DFT results

DFT (PBE) gives a neutral Ga vacancy defect (Vac_{Ga}) in Mn2GaAl2Ge (space group P4mm, tetragonal) (24 atoms per supercell) a DOS near EF (about ±0.4 eV) of 0.481 states/eV per atom, a spin polarization P close to the Fermi level of -19.81 %, a net spin magnetic moment per cell of 16.52 μB and a largest local magnetic moment (spin contribution) of 2.164 μB.

DFT-LDA predicts that a neutral Mg-on-In antisite defect (Mg_{In}) in MgIn2 (space group C2/m, monoclinic) (27 atoms per supercell) has a DOS near EF (about ±0.4 eV) of 0.404 states/eV per atom.

DFT (PBE) gives a neutral H interstitial in Ru (space group Fm-3m) (27-atom cell) a DOS near EF (about ±0.4 eV) of 0.996 states/eV per atom.

rev-vdW-DF2 predicts that substitutional Sb on the Se site (Sb_{Se}) (next to 2 Sn and 1 Ta) in TaSnS2Se2 (space group Pm, monoclinic) (sublattice concentration 1/8) has a DOS near EF (about ±0.4 eV) of 0.278 states/eV per atom.

r2SCAN meta-GGA predicts that Ge substituting for Al (site 3 of 4) in TiTaAl4 (space group Amm2) (1 in 24) has a DOS near EF (about ±0.4 eV) of 0.419 states/eV per atom.

AM05 gives Ge15P (space group Fmm2, orthorhombic) (middle impurity pair) a DOS near EF (about ±0.4 eV) of 0.206 states/eV per atom.

r2SCAN meta-GGA predicts that N substituting for C (site 2 of 6) in NbSiC2 (space group P3m1) (1 in 18) has a DOS near EF (about ±0.4 eV) of 0.363 states/eV per atom.

DFT (PBEsol) predicts that LaRu4P12 (space group Im-3, cubic) has a DOS near EF (about ±0.4 eV) of 0.217 states/eV per atom.

DFT (PBE) predicts that a Zn dopant on a B site (next to 3 As and 1 Sb) in GaB2AsSb2 (space group P3m1) (1 in 8) has a DOS near EF (about ±0.4 eV) of 0.100 states/eV per atom.

r2SCAN meta-GGA gives a neutral H interstitial (H_{i}) in beta-MoB2 (space group R-3m, rhombohedral) (24 atoms per supercell) a DOS near EF (about ±0.4 eV) of 0.257 states/eV per atom.

r2SCAN meta-GGA gives a neutral H interstitial (H_{i}) in ordered W0.75Mo0.25Si2 (space group C2/m, monoclinic) (36 atoms per supercell) a DOS near EF (about ±0.4 eV) of 0.110 states/eV per atom.

r2SCAN+rVV10 predicts that substitutional Si on the Al site (Si_{Al}) (4-fold site) in BaAl4 (space group I4/mmm, tetragonal) (Si doping level: 2.08%) has a DOS near EF (about ±0.4 eV) of 0.253 states/eV per atom.

optB88-vdW gives a neutral Ge vacancy (site 2 of 3) in Ge3Bi2Te6 (space group Cm) (33-atom cell) a DOS near EF (about ±0.4 eV) of 0.236 states/eV per atom.

vdW-DF-cx predicts that substitutional B on the Si site (B_{Si}) (site 1 of 3) in CSi5 (space group C2/m, monoclinic) (B doping level: 10%) has a DOS near EF (about ±0.4 eV) of 0.143 states/eV per atom.

PBE+D3(BJ) gives substitutional Bi on the W site (Bi_{W}) (site 2 of 2) in W2MoVS8 (space group Pmm2, orthorhombic) (sublattice concentration 1/4) (remark: doubtful: the average over energy may be far from the value at the Fermi level itself, and can even change the other way) a DOS near EF (about ±0.4 eV) of 0.269 states/eV per atom.

DFT (PBEsol) gives substitutional Rh on the Ni site (Rh_{Ni}) (next to 4 Ni and 8 Ru) in Ru3CoNi4 (space group P2/m, monoclinic) (sublattice concentration 1/16) a DOS near EF (about ±0.4 eV) of 1.422 states/eV per atom, a spin polarization P close to the Fermi level of -16.43 %, a net spin magnetic moment per cell of 12.09 μB and a largest local magnetic moment (spin contribution) of 1.751 μB.